DFT results

crystal & space group & functional & result \\
\hline
Nb3VO10 & Pm & PBEsol & hole mass (harmonic mean over directions) 2.090 m_e \\
YCu3As2 & P-3m1 & PET-OMAD-S (machine-learned potential) & formation energy -0.5 eV/atom \\